compound, space group, case, theory, remark, result
Co2InP, "Pmmn, no. 59", -, r2SCAN, -, K0 151 GPa
NiAs-type FeN, "P63/mmc, no. 194", -, r2SCAN, -, heat of formation 0.02 eV per atom
Na6O(PO4)Cl(111) surface, "F-43m, no. 216", -, r2SCAN+rVV10, may be polar, surface energy σ 0.73 J m-2
InGa2N3, "Cmc21, no. 36", temperature: 300, Boltzmann equation in r2SCAN, -, "mean phonon thermal conductivity at 300 K calculated with the r2SCAN functional 67.1 W m-1 K-1; 300 K lattice thermal conductivity (LTC) in the lowest-κ direction from r2SCAN Boltzmann transport calculations 64.79 W m-1 K-1; max-to-min anisotropy ratio of the phonon thermal conductivity at 300 K from r²SCAN BTE calculations 1.08; mean relative phonon linewidth at 300 K (BTE, r2SCAN) 0.26 %; r2SCAN BTE coherent share of κ_lat at 300 K 0.20 %"
Mg4Zr13O30(-212) surface, "P1, no. 1", -, r2SCAN, -, surface energy σ 1.03 J m-2
ScZrSb2, "Pmma, no. 51", -, r2SCAN+rVV10, -, density 6.19 g/cm³; E_compound − E_competing phases 15 meV atom⁻¹; atomisation energy per atom 4.91 eV per atom; electronic DOS g(EF) 0.46 per eV per atom
TlSn2SbTe2, P-3m1, spin-orbit: if heavy, "Eliashberg theory (on r2SCAN's linear response, with PBEsol's spin-orbit correction)", -, "ξ_clean (r²SCAN, incl. spin-orbit coupling correction, if any) 57 nm; r2SCAN Fermi-surface spread of the superconducting gap Δk, including any spin-orbit correction 25 %; λep⟨(ħω)²⟩ in r²SCAN, including any correction for spin–orbit coupling 82 meV²"
VSi2N4, "P63/mmc, no. 194", -, r2SCAN+rVV10, -, shear modulus 91 GPa; Young's modulus E 222 GPa
Hf3Ti2NbN6, "C2/m, no. 12", -, "r2SCAN, harmonic", -, "r2SCAN wavenumber of the lowest Γ-point optical phonon (negative when imaginary) 78 cm-1; ω_max(Γ) (r2SCAN, no LO-TO splitting) 584 cm-1; r2SCAN minimum phonon frequency ω_min over cell-doubling modes (< 0 if imaginary) -39 cm-1; r2SCAN most negative phonon frequency (0 if no imaginary modes) -39 cm-1; maximum phonon frequency (r2SCAN) 595 cm-1"
TbScSe2, R-3m, -, r2SCAN, -, K0 85 GPa
CaRhAl4As2, "R-3m, no. 166", -, r2SCAN, -, shear modulus 53.7 GPa; Young's modulus E 132 GPa
LiCu2O3, "Immm, no. 71", -, r2SCAN+U+rVV10, -, shear modulus 89 GPa; Young's modulus E 226 GPa